Calculated properties

rhombohedral ordered Mg0.5Zn0.5S [R3m], -4.5% biaxial strain in the (0001) plane, other dimensions held; DSH; calculated energy band gap 4.72 eV